DFT results

gadolinium orthoferrite [Pnma, #62] | HSE06 | electronic contribution to the dielectric constant 5.10